First-principles data

1. zincblende gallium phosphide, titanium on the gallium site (Ti_Ga), charge +1, atom: Ga with 4 P at 2.35 to 2.39 Å, 3.9 Å from the defect: HSE06 ΔSCF on r2SCAN geometries (remark: such values missed their lab check, which had only other elements; one k-point can split like atoms by about 0.3 eV) ΔE_B(Ga 2p) relative to the perfect crystal 0.33 eV